According to hybrid DFT (HSE06), Ba3SrPBr5 (Imm2) (remark: doubtful: the cell and its end members may not have kept one structure) has a Sr4PBr5–Ba4PBr5 mixing energy (C2/m endmembers as reference) of -4.721 meV per atom.
According to optB88-vdW, Ba2Sr2PBr5 (Immm, #71) (remark: doubtful: it includes the strain energy of another functional's geometry) has a Sr4PBr5–Ba4PBr5 mixing energy (C2/m endmembers as reference) of -29.23 meV per atom.
According to optB88-vdW, BaSr3PBr5 (Imm2) (remark: doubtful: it includes the strain energy of another functional's geometry) has a Sr4PBr5–Ba4PBr5 mixing energy (C2/m endmembers as reference) of -16.38 meV per atom.